DFT results

When the gas-phase reaction cyclo[CH2CHCHCH2CHCHCHCH] → cyclo[CHCHCHCHCHCHCHCH] + H2 is calculated with PBE0-D3(BJ), the imaginary frequency of the transition state (magnitude) is 1020 cm⁻¹, the shortest C-H distance in the transition state (breaking bond) is 1.636 Å, the longest C-H distance in the transition state (breaking bond) is 1.700 Å and the r‡(H–H), forming bond is 0.89 Å.

We ran PBE0-D3(BJ) on the gas-phase reaction Zn(N(CH3)2)(C2H5) → ZnH(C2H5) + CH3NCH2 and found that its imaginary frequency of the transition state (magnitude) is 647 cm⁻¹, its stretched C-H bond length in the TS geometry (bond breaking) is 1.614 Å, its stretched Zn-N bond length in the TS geometry (bond breaking) is 2.086 Å and its zinc-hydrogen distance in the activated complex (bond being formed) is 1.68 Å.